DFT results

| Crystal | Space group | Case | Functional | Remark | Result |
|---|---|---|---|---|---|
| cassiterite (tin dioxide) | - | Ca-for-Sn substitution, spin-3/2 center with charge +1, near-Cs symmetry | PBEsol on HSE06 geometries | the ground state is unsure; not a gapped ground state in this method | total net spin on calcium atoms -0.01 electrons; total net spin on oxygen atoms 3.08 electrons; total net spin on tin atoms -0.07 electrons |
| monoclinic zirconia | P21/c, monoclinic | Ca–Ta defect pair (Ca_Zr–Ta_Zr), q = 0, S = 1/2, approximately C1 symmetry | DD-PBE0 on HSE06 geometries | this charge is never the stable one | total net spin on calcium atoms 0.00 electrons; total net spin on oxygen atoms 1.03 electrons; total net spin on tantalum atoms 0.00 electrons; total net spin on zirconium atoms -0.03 electrons |